Calculated properties

| Crystal | Symmetry | Case | Functional | Remark | Result |
|---|---|---|---|---|---|
| α-quartz germanium dioxide | P3$_1$21, trigonal | vacancy on the Ge sublattice paired with an interstitial H atom, charge -1, C1 symmetry, local vibrational mode: the highest of 5, mainly a stretch of O-H | PBEsol at r2SCAN's lattice | rough, as the stretch pulls hard on its neighbours | harmonic mode frequency ω (72-site supercell, Brillouin zone sampled at one point) 2208 cm⁻¹ |
| pristine Rh(111) | - | band of the antisymmetric C-H stretch of CH3 bonded to Si (6 modes per cell) at the reacting site after the step SiMe3(NMe2) → SiMe3* + NMe2*, 1.0 nm² cell | r2SCAN+rVV10 | such values missed their lab check in r2SCAN+rVV10; the product may have lower forms | mean harmonic wavenumber weighted by IR intensity 3054 cm⁻¹; ν$_{anh}$ (Morse estimate) 2924 cm⁻¹; harmonic wavenumber after deuteration (H → D) 2259 cm⁻¹ |
| ferroelectric orthorhombic hafnium oxide | - | substitutional C on the O site paired with substitutional C on the O site, charge -1, at a 4-fold site of O, C1 symmetry, local vibrational mode: the highest of 2, mainly a stretch of C-C | r²SCAN | its lab check passed, but had no case like this | harmonic vibrational frequency 1056 cm⁻¹; ω$_{harm}$ (both defect ¹²C → ¹³C) 1015 cm⁻¹ |
| pristine Ir(111) | - | band of the skeletal bend at CH bonded to two C and Ru (the higher in wavenumber of 2 such; one mode per cell) at the reacting site after the step Ru(EtCp)2 → C14H17Ru* + H* (Ru(EtCp)2 dissociates at a C-H bond of an ethyl's CH3), 1.0 nm² cell | r2SCAN+rVV10 | such values missed their lab check in r2SCAN+rVV10; the product may have lower forms | harmonic frequency 910 cm⁻¹ |
| β-Si$_3$N$_4$(0001) (NH$_2$: 6.0 nm⁻², NH: 6.0 nm⁻²) | - | band of the antisymmetric N-H stretch of weakly hydrogen-bonded NH2 bonded to Si (one mode per cell) at the reacting site after the step N-H* + N-HfCl3* → (N)2HfCl2* + HCl (earlier: HfCl4 binds at N-H and loses Cl as HCl), 1.5 nm² cell | GGA-PBEsol | such values missed their lab check in r2SCAN+rVV10; another conformer than in r2SCAN+rVV10; the product may have lower forms | harmonic frequency 3568 cm⁻¹ |
| hydroxylated (101) face of α-cristobalite SiO$_2$ with 4.9 OH nm⁻² present as single silanols | - | band of the O-H stretch of weakly hydrogen-bonded OH bonded to Si (the higher in wavenumber of 2 such; 2 modes per cell) at the reacting site before the step O-H* + Mo(NtBu)2(NMe2)2 → O-Mo(NtBu)2(NMe2)* + HNMe2, 1.6 nm² cell | GGA-PBEsol | such values missed their lab check in r2SCAN+rVV10 | mean harmonic wavenumber weighted by IR intensity 3587 cm⁻¹ |
| otherwise H-saturated Si(110) surface | - | band of the bend of GeH bonded to Ge and two Si (2 modes per cell) at the reacting site after the step SiH3CH3(g) → SiH2CH3* + H* (at two bonded surface atoms (bare Ge and bare Ge)), 1.3 nm² cell | r2SCAN+rVV10 | the product may have lower forms | mean harmonic wavenumber weighted by IR intensity 580 cm⁻¹; harmonic wavenumber after deuteration (H → D) 415 cm⁻¹ |
| hexagonal lanthanum oxide | - | substitutional Y on the La site paired with an interstitial H atom, charge -1, Cs symmetry, local vibrational mode: the 3rd highest of 4 | HSE06 at r2SCAN's lattice | - | harmonic mode frequency ω (70-site supercell, Brillouin zone sampled at one point) 783 cm⁻¹ |
| diamond-cubic germanium | Fd-3m, cubic | substitutional N atom paired with an interstitial O atom, at the measured lattice, charge -1, C1 symmetry, local vibrational mode: the 2nd highest of 4 | r²SCAN | - | harmonic vibrational frequency 663 cm⁻¹; harmonic mode frequency ω (64-site supercell, Brillouin zone sampled at one point) 660 cm⁻¹; harmonic wavenumber after ¹⁶O → ¹⁸O isotopic substitution of the defect's oxygen 662 cm⁻¹; harmonic frequency ω with nitrogen-15 substituted for the defect's nitrogen-14 atom 643 cm⁻¹ |
| wurtzite gallium nitride | - | interstitial F atom paired with an interstitial F atom, charge -1, Cs symmetry, local vibrational mode: the 2nd highest of 4 found about its light atoms, shared by the defect's F and F, in a phonon gap | RPBE at r2SCAN's lattice | its lab check passed, but had no case like this | harmonic vibrational frequency 453 cm⁻¹ |
| zinc-blende indium phosphide | - | substitutional S on the P site paired with an interstitial H atom, charge 0, C3v symmetry, further mode above the host's phonon bands: the 3rd highest of 3, largest on a P with 4 In and 1 H as neighbours | r²SCAN | the structure may be metastable in r2SCAN | harmonic vibrational frequency 351 cm⁻¹ |
| pristine W(110) | - | band of the symmetric W-F stretch of F bonded to two W (mixed with the W-F stretch of F bonded to Mo and W; one mode per cell) at the reacting site after the step MoF6 → MoF5* + F*, 1.1 nm² cell | GGA-PBEsol | such values missed their lab check in r2SCAN+rVV10; the product may have lower forms | harmonic frequency 445 cm⁻¹ |
| bare Mo(110) | - | loss peak (mostly the C-H stretch of CH3 bonded to C; the lower in wavenumber of 2 such) in the infrared difference spectrum (after less before, reacting groups only, field normal to the surface, 20 cm-1 line width) of the step Et* + H* → C2H6 (earlier: C2H6 dissociates at a bond to H), 1.1 nm² cell | r2SCAN+rVV10 | such values missed their lab check in r2SCAN+rVV10; the product may have lower forms | harmonic frequency 2357 cm⁻¹ |
| pristine Al(111) | - | gain peak (mostly the antisymmetric C-H stretch of CH3 bonded to C; the higher in wavenumber of 2 such) in the infrared difference spectrum (after less before, reacting groups only, field normal to the surface, 20 cm-1 line width) of the step Ru(dmbd)(CO)3 → Ru(dmbd)(CO)2* + CO* (dmbd = 2,3-dimethylbutadiene), 1.1 nm² cell | r2SCAN+rVV10 | such values missed their lab check in r2SCAN+rVV10; the product may have lower forms | harmonic frequency 3080 cm⁻¹ |
| pristine Ru(0001) | - | band of the in-plane vibration of H bonded to three Ru (mixed with the up-and-down vibration of H bonded to three Ru; the higher in wavenumber of 2 such; one mode per cell) at the reacting site after the step BH3 → BH2* + H*, 1.0 nm² cell | r2SCAN+rVV10 | such values missed their lab check in r2SCAN+rVV10; the product may have lower forms | harmonic frequency 770 cm⁻¹; harmonic wavenumber after deuteration (H → D) 545 cm⁻¹ |
| α-tin monoxide | P4/nmm, tetragonal | substitutional N on the O site paired with an interstitial H atom, charge 0, C1 but nearly Cs symmetry, local vibrational mode: the highest of 4, mainly a stretch of N-H | r²SCAN | - | harmonic vibrational frequency 3298 cm⁻¹; harmonic vibrational frequency of the deuterated defect (H → D) 2409 cm⁻¹; harmonic frequency ω with nitrogen-15 substituted for the defect's nitrogen-14 atom 3291 cm⁻¹ |
| zinc-blende gallium arsenide | F-43m, cubic | substitutional B on the Ga site paired with a vacancy on the Ga sublattice, charge -1, Cs symmetry, local vibrational mode: the 3rd highest of 3 | r²SCAN | - | harmonic vibrational frequency 470 cm⁻¹; harmonic mode frequency ω (64-site supercell, Brillouin zone sampled at one point) 480 cm⁻¹; harmonic LVM frequency for ¹⁰B instead of ¹¹B at the defect B site 491 cm⁻¹ |
| ZrSiO4 | I41/amd | interstitial H, charge +1, C1 symmetry, local vibrational mode: the highest of 4, mainly a stretch of O-H | PBEsol at r2SCAN's lattice | rough, as the stretch pulls hard on its neighbours | harmonic vibrational frequency 2816 cm⁻¹ |
| monoclinic zirconia | P2$_1$/c, monoclinic | substitutional Al on the Zr site paired with substitutional Si on the Zr site, charge -1, C1 symmetry, local vibrational mode: the highest of 3 | HSE06 at r2SCAN's lattice | its lab check passed, but had no case like this | harmonic mode frequency ω (72-site supercell, Brillouin zone sampled at one point) 905 cm⁻¹ |
| AlN(10-10) with all Al on-top sites singly occupied by NH$_2$ and all N on-top sites by H | - | band of the bend of NH bonded to three Al (the 2nd highest in wavenumber of 3 such; one mode per cell) at the reacting site after the step N-H* + N-Hf(NH2)3* → (N)2Hf(NH2)2* + NH3 (earlier: HfCl4 binds at N-H and loses Cl as HCl, then NH3 replaces the grafted group's Cl with NH2, releasing HCl (three times)), 0.9 nm² cell | rev-vdW-DF2 | the product may have lower forms | harmonic frequency 995 cm⁻¹ |
| cubic zinc telluride | F-43m, cubic | substitutional Cl on the Te site paired with an interstitial H atom, charge 0, C2v symmetry, local vibrational mode: the 3rd highest of 4, a bend or wag of H across its bonds to Zn and Zn | HSE06 at r2SCAN's lattice | - | harmonic mode frequency ω (64-site supercell, Brillouin zone sampled at one point) 527 cm⁻¹ |
| bare anatase TiO2(101) | - | band of the Ti-O stretch of O bonded to Hf and two Ti (mixed with the symmetric Hf-O stretch of O bonded to Hf and two Ti; one mode per cell) at the reacting site after the step HfCl4 → HfCl3* + Cl*, 1.2 nm² cell | GGA-PBEsol | such values missed their lab check in r2SCAN+rVV10; the product may have lower forms | harmonic frequency 670 cm⁻¹ |
| zinc-blende ZnS(110) with 1 ML of H$_2$S (one per surface Zn), one-third dissociated into SH and H | - | band of the S-H stretch of SH bonded to Zn (one mode per cell) at the reacting site before the step S-H* + HfCl4 → S-HfCl3* + HCl, 1.2 nm² cell | r2SCAN+rVV10 | - | harmonic frequency 2642 cm⁻¹; ν$_{anh}$ (Morse estimate) 2536 cm⁻¹; harmonic wavenumber after deuteration (H → D) 1896 cm⁻¹ |
| pristine Ta(110) | - | band of the bend of CH bonded to two C and two Ta (the 2nd highest in wavenumber of 9 such; 2 modes per cell) at the reacting site after the step RuCp2 → Ru(C5H5)* + C5H5*, 1.2 nm² cell | rev-vdW-DF2 | such values missed their lab check in r2SCAN+rVV10; the product may have lower forms | mean harmonic wavenumber weighted by IR intensity 1206 cm⁻¹ |